Calculated properties

[rev-vdW-DF2] solid In(C17H32N3)(Me)2 (C17H32N3 has SMILES CCN(CC)C(=NC1CCCCC1)[N-]C1CCCCC1), molecular crystal, C2/c symmetry, primitive-cell Z = 2, hypothetical structure with the Al analogue as template (remark: the real compound may be bridged, and far less volatile): average In-N bond distance = 2.235 Å, average In-C bond distance = 2.173 Å, nearest H–H distance between neighbouring molecules = 2.10 Å, minimum intermolecular C–H distance = 2.84 Å, nearest C–C distance between neighbouring molecules = 3.50 Å